ScAu2Si2 in I4/mmm
functional: vdW-DF-C09
formation energy: -0.41 eV atom⁻¹

MgZr3N4 in I4/mmm, tetragonal
functional: MACE-MPA-0 (machine-learned potential)
formation energy: -1.59 eV atom⁻¹